Computed values

| crystal | case | method | ²⁷Al C_Q [MHz] | spin-up minus spin-down electron count in the atom's Voronoi cell [electrons] |
|---|---|---|---|---|
| sapphire (aluminum oxide) | pair made of an Y-on-Al substitution and an Y-on-Al substitution, charge +2, spin 1, about C1 symmetry, nucleus: Al with 6 O at 1.83 to 1.98 Å, 1.87 Å from the atom with the most spin | DD-PBE0 on HSE06 geometries | -2.23 | -0.008 |
| wurtzite aluminum nitride | vanadium-on-Al substitution, charge 0, spin 1, about C3v symmetry, nucleus: Al with 4 N at 1.88 to 1.90 Å, 3.12 Å from the atom with the most spin, mean of 3 alike | DD-PBE0 on HSE06 geometries | 1.90 | 0.005 |